Simulation summary

Formula; System; Functional; Remark; Result
InP (F-43m) with Si on 3.12% of the P sites (6.1×10²⁰ cm⁻³); periodic array of neutral dopants, at the undoped r2SCAN+rVV10 lattice, no spin-orbit coupling; r2SCAN; not checked against measurements; number of free holes per dopant 1
Si3Ge (space group P-4m2) in which In replaces 1.56% of the Ge atoms (1.9×10²⁰ cm⁻³); ordered alloy, periodic array of neutral dopants, at the undoped r2SCAN lattice, no spin-orbit coupling; LAK on r²SCAN geometries; not checked against measurements; number of free holes per dopant 1
germanium (space group Fd-3m) substitutionally doped with thallium to 3.4×10²⁰ atoms/cm³ (0.781 atomic percent); periodic array of neutral dopants, at the undoped r2SCAN lattice, no spin-orbit coupling, conduction band edge taken at L; r2SCAN; not checked against measurements; number of free holes per dopant 1
germanium (space group Fd-3m) substitutionally doped with aluminum to 8.1×10²⁰ atoms/cm³ (1.85 atomic percent); periodic array of neutral dopants, at the undoped r2SCAN lattice, no spin-orbit coupling, conduction band edge taken at L; TASK on r²SCAN geometries; not checked against measurements; number of free holes per dopant 1
4H-SiC:B (P63mc, [B] = 1.3×10²¹ cm⁻³, 2.78% of Si sites); periodic array of neutral dopants, site beside 4 C (hexagonal), at the undoped r2SCAN lattice, site symmetry 3m, no spin-orbit coupling; r2SCAN; "not checked against measurements; another form is close in energy, and other methods may prefer it"; number of free holes per dopant 1
GaN (P63mc) with Zn on 6.25% of the Ga sites (2.7×10²¹ cm⁻³); periodic array of neutral dopants, at the undoped r2SCAN lattice, no spin-orbit coupling; TASK on r²SCAN geometries; "not checked against measurements; one dopant per cell can't show mixed charge states"; number of free holes per dopant 1
V-doped 2H-WS2 (P63/mmc) with 4.17% of W sites substituted (7.7×10²⁰ cm⁻³); bulk layered crystal, periodic array of neutral dopants, at the undoped r2SCAN+rVV10 lattice, no spin-orbit coupling; LAK on r²SCAN+rVV10 geometries; not checked against measurements; number of free holes per dopant 1
InP (space group F-43m) doped with Ge to 1.2×10²¹ cm⁻³ (6.25% substitution of P); periodic array of neutral dopants, at the undoped r2SCAN+rVV10 lattice, no spin-orbit coupling; LAK on r²SCAN geometries; not checked against measurements; number of free holes per dopant 1
InP (F-43m) with Cd on 3.7% of the In sites (7.3×10²⁰ cm⁻³); periodic array of neutral dopants, at the undoped r2SCAN+rVV10 lattice, no spin-orbit coupling; LAK on r²SCAN geometries; not checked against measurements; number of free holes per dopant 1
Ga-substituted SiGe (F-43m, 3.7% Ga occupancy on the Ge site, 8.7×10²⁰ cm⁻³); ordered alloy, periodic array of neutral dopants, at the undoped r2SCAN lattice, no spin-orbit coupling; TASK on r²SCAN geometries; not checked against measurements; number of free holes per dopant 1
2H-MoSe2 (P63/mmc) with Nb on 4.17% of the Mo sites (6.7×10²⁰ cm⁻³); bulk layered crystal, periodic array of neutral dopants, at the undoped r2SCAN+rVV10 lattice, no spin-orbit coupling; HSE06 on r²SCAN+rVV10 geometries; not checked against measurements; "number of free holes per dopant 1; calculated band gap of the undoped host 1.388 eV"
In-substituted SiGe (F-43m, 3.12% In occupancy on the Si site, 7.3×10²⁰ cm⁻³); ordered alloy, periodic array of neutral dopants, at the undoped r2SCAN lattice, no spin-orbit coupling; TASK on r²SCAN geometries; not checked against measurements; number of free holes per dopant 1
4H-SiC (P63mc) doped with 3.8×10²⁰ cm⁻³ B (0.781% of the Si sublattice); periodic array of neutral dopants, site beside 4 C (hexagonal), at the undoped r2SCAN lattice, site symmetry 3m, no spin-orbit coupling; r2SCAN; "not checked against measurements; another form is close in energy, and other methods may prefer it"; number of free holes per dopant 1
B-substituted SiGe (F-43m, 1.56% B occupancy on the Ge site, 3.7×10²⁰ cm⁻³); ordered alloy, periodic array of neutral dopants, at the undoped r2SCAN lattice, no spin-orbit coupling; r2SCAN; not checked against measurements; number of free holes per dopant 1
Si (Fd-3m) substitutionally doped with 1.5×10²¹ cm⁻³ In (3.12 at.%); periodic array of neutral dopants, at the undoped r2SCAN lattice, no spin-orbit coupling; r2SCAN; not checked against measurements; number of free holes per dopant 1
Ge (Fd-3m) with Al on 0.463% of the Ge sites (2.0×10²⁰ cm⁻³); periodic array of neutral dopants, at the undoped r2SCAN lattice, no spin-orbit coupling, conduction band edge taken at L; TASK on r²SCAN geometries; not checked against measurements; number of free holes per dopant 1
C-substituted InP (F-43m, 1.56% C occupancy on the P site, 3.1×10²⁰ cm⁻³); periodic array of neutral dopants, at the undoped r2SCAN+rVV10 lattice, no spin-orbit coupling; r2SCAN; not checked against measurements; number of free holes per dopant 1
As-doped 2H-MoS2 (P63/mmc) with 1% of S sites substituted (3.7×10²⁰ cm⁻³); bulk layered crystal, periodic array of neutral dopants, at the undoped r2SCAN+rVV10 lattice, no spin-orbit coupling; TASK on r²SCAN+rVV10 geometries; not checked against measurements; number of free holes per dopant 1
Ta-doped 2H-WS2 (P63/mmc) with 4.17% of W sites substituted (7.7×10²⁰ cm⁻³); bulk layered crystal, periodic array of neutral dopants, at the undoped r2SCAN+rVV10 lattice, no spin-orbit coupling; LAK on r²SCAN+rVV10 geometries; not checked against measurements; number of free holes per dopant 1
SiGe (F-43m) with Al on 3.7% of the Si sites (8.7×10²⁰ cm⁻³); ordered alloy, periodic array of neutral dopants, at the undoped r2SCAN lattice, no spin-orbit coupling; HSE06 on r²SCAN geometries; not checked against measurements; "number of free holes per dopant 1; calculated band gap of the undoped host 1.100 eV"
GaAs (F-43m) with Mg on 6.25% of the Ga sites (1.4×10²¹ cm⁻³); periodic array of neutral dopants, at the undoped r2SCAN lattice, no spin-orbit coupling; TASK on r²SCAN geometries; not checked against measurements; number of free holes per dopant 1
Ge-substituted InAs (F-43m, 1.56% Ge occupancy on the As site, 2.8×10²⁰ cm⁻³); periodic array of neutral dopants, at the undoped r2SCAN+rVV10 lattice, no spin-orbit coupling; LAK on r²SCAN geometries; not checked against measurements; number of free holes per dopant 1
3C-SiC (F-43m) with B on 3.7% of the Si sites (1.8×10²¹ cm⁻³); periodic array of neutral dopants, at the undoped r2SCAN lattice, no spin-orbit coupling; r2SCAN; not checked against measurements; number of free holes per dopant 1
2H-WSe2 (P63/mmc) with Nb on 4.17% of the W sites (6.7×10²⁰ cm⁻³); bulk layered crystal, periodic array of neutral dopants, at the undoped r2SCAN+rVV10 lattice, no spin-orbit coupling; LAK on r²SCAN+rVV10 geometries; not checked against measurements; number of free holes per dopant 1
2H-WSe2 (P63/mmc) with Ta on 4.17% of the W sites (6.7×10²⁰ cm⁻³); bulk layered crystal, periodic array of neutral dopants, at the undoped r2SCAN+rVV10 lattice, no spin-orbit coupling; r²SCAN on r²SCAN+rVV10 geometries; not checked against measurements; number of free holes per dopant 1
silicon (space group Fd-3m) substitutionally doped with boron to 3.9×10²⁰ atoms/cm³ (0.781 atomic percent); periodic array of neutral dopants, at the undoped r2SCAN lattice, no spin-orbit coupling; r2SCAN; not checked against measurements; number of free holes per dopant 1
InP (F-43m) with Si on 3.7% of the P sites (7.3×10²⁰ cm⁻³); periodic array of neutral dopants, at the undoped r2SCAN+rVV10 lattice, no spin-orbit coupling; HSE06 on r²SCAN geometries; not checked against measurements; "number of free holes per dopant 1; calculated band gap of the undoped host 1.401 eV"
3C-SiC (F-43m) with B on 3.12% of the Si sites (1.5×10²¹ cm⁻³); periodic array of neutral dopants, at the undoped r2SCAN lattice, no spin-orbit coupling; LAK on r²SCAN geometries; not checked against measurements; number of free holes per dopant 1
Nb-doped 2H-MoS2 (P63/mmc) with 4.17% of Mo sites substituted (7.7×10²⁰ cm⁻³); bulk layered crystal, periodic array of neutral dopants, at the undoped r2SCAN+rVV10 lattice, no spin-orbit coupling; HSE06 on r²SCAN+rVV10 geometries; not checked against measurements; "number of free holes per dopant 1; calculated band gap of the undoped host 1.489 eV"
germanium (space group Fd-3m) substitutionally doped with boron to 3.4×10²⁰ atoms/cm³ (0.781 atomic percent); periodic array of neutral dopants, at the undoped r2SCAN lattice, no spin-orbit coupling, conduction band edge taken at L; LAK on r²SCAN geometries; not checked against measurements; number of free holes per dopant 1
InP (F-43m) with Cd on 6.25% of the In sites (1.2×10²¹ cm⁻³); periodic array of neutral dopants, at the undoped r2SCAN+rVV10 lattice, no spin-orbit coupling; TASK on r²SCAN geometries; not checked against measurements; number of free holes per dopant 1
Si3Ge (space group P-4m2) in which In replaces 6.25% of the Ge atoms (7.5×10²⁰ cm⁻³); ordered alloy, periodic array of neutral dopants, at the undoped r2SCAN lattice, no spin-orbit coupling; r2SCAN; not checked against measurements; number of free holes per dopant 1